Computed values

At the AM05 level, SrZrPd$_{2}$ (No. 123) shows a DOS near E$_{F}$ (about ±0.2 eV) of 0.654 states/eV per atom.